DFT results

Calculations on ordered Ta0.5Nb0.5 in R-3m with RPA@r2SCAN yield a mixing energy relative to Nb and Ta in the Fd-3m structure of -10.46 meV/atom.